Computed values

At the DFT-r2SCAN level, the (121) surface of Zr3Cu4Si4 in Immm (ending in Cu over Si) shows a vertical relaxation of surface copper (negative towards the centre of the slab) of -0.15 Å. According to DFT-r2SCAN, intermetallic CaMgAu (100) in Pnma, #62 (outermost layer Ca, subsurface Mg) has a vertical relaxation of surface calcium (negative towards the centre of the slab) of -0.13 Å. According to r2SCAN+rVV10, zinc phosphorus trisulfide (001) in C2/m, #12 (outermost layer 3 S, subsurface P) has a vertical relaxation of surface sulfur (negative towards the centre of the slab) of 0.01 Å. At the DFT-r2SCAN level, the (100) surface of YNiO3 in Pnma (ending in 2 O over Y) shows a vertical relaxation of surface oxygen (negative towards the centre of the slab) of -0.18 Å. At the DFT-r2SCAN level, the (100) surface of Sr3In5 in Cmcm (ending in Sr3In5 over Sr3In5) shows a vertical relaxation of surface strontium (negative towards the centre of the slab) of 0.03 Å. At the DFT-r2SCAN level, orthorhombic lanthanum tantalate (010) (outermost layer O, subsurface La) shows a vertical relaxation of surface oxygen (negative towards the centre of the slab) of -0.11 Å. According to r2SCAN+rVV10, a (110) slab of rubidium copper chloride Rb3Cu2Cl7 in Ccce, #68 (outermost layer Cl (out of RbCl2), subsurface RbCl (out of RbCl2) and Cl) has a vertical relaxation of surface chlorine (negative towards the centre of the slab) of -0.01 Å. According to DFT-r2SCAN, a (10-1) slab of niobium molybdenum oxide Nb15MoO41 in C2, #5 (outermost layer O, subsurface Nb (out of NbO2), O, O (out of NbO), Nb (out of NbO), O, O (out of NbO), O, Nb (out of NbO), O, 2 O (out of NbO2) and Nb) has a vertical relaxation of surface oxygen (negative towards the centre of the slab) of 0.36 Å.